formula; symmetry; functional; volume [Å³/atom]
Ta2ZnN4; P4122, No. 91; DFT-r2SCAN; 11.9
Cu3B7O13; F-43c, No. 219; r2SCAN+U; 9.4
Ta2S5; P21/m, No. 11; r2SCAN+rVV10; 19.4
MnAg2Se3S; P1, No. 1; r2SCAN+rVV10; 22.1
NiBi2O5; Cc, No. 9; r2SCAN+U+rVV10; 13.6
Mg2Mn; P4/nmm; DFT-r2SCAN; 19.6
AlBeB; F-43m, No. 216; DFT-r2SCAN; 10.1
Fe4TaTi3Sb4; P-43m, No. 215; DFT-r2SCAN; 17.7
MnSc2AlO6; P-6m2; r2SCAN+U; 10.7
Tl4Sb4TeS7; P1; vdW-DF-cx; 27.6
CrMoGe4; F222, No. 22; DFT-PBEsol; 14.3
V4Si; Pmn21, No. 31; DFT-r2SCAN; 13.0